At the r2SCAN + SOC level, C7H4AgNO2S2 [P21/c] shows a valence-band spin splitting of 0.00 meV, a valence-band spin-splitting coefficient α of 0.00 eV Å, a conduction-electron spin splitting of 0.00 meV and a CB spin-splitting coefficient α of 0.00 eV Å.